DFT results

| formula | symmetry | system | functional | density of states within about 0.2 eV of the Fermi level [states/eV per atom] |
|---|---|---|---|---|
| Ti3V2CN4 | R-3m | +2.4% uniaxial strain along [11-20] | DFT (PBEsol) | 0.488 |